Computed values

With TM, we obtain for monoclinic HfTaWMo (space group Pm) (remark: doubtful: it includes the strain energy of another functional's geometry) an E_form of 0.0 eV per atom.